According to HSE06 on r²SCAN geometries, an O atom (bonded to 1 In, 1 Ga and 1 Zn; to 2 In, 1 Ga and 1 Zn without the defect; 3.06 Å from the defect) at interstitial H (charge +1; as a hydroxyl; nearest metals Ga at 2.3 Å, In at 2.5 Å, In at 2.8 Å, In at 3.1 Å and Zn at 3.2 Å) in a-InGaZnO₄ obtained at a quenching rate of 3 K ps⁻¹ (remark: such values missed their lab check; a learned potential made the glass) has a ¹⁷O NMR quadrupolar coupling parameter C_Q of 3.91 MHz.